First-principles data

Within r²SCAN, hexagonal vanadium molybdenum nitride (V2Mo4N7) (space group P6_3/mcm, hexagonal) is found to have a ΔE_f of -0.71 eV atom⁻¹.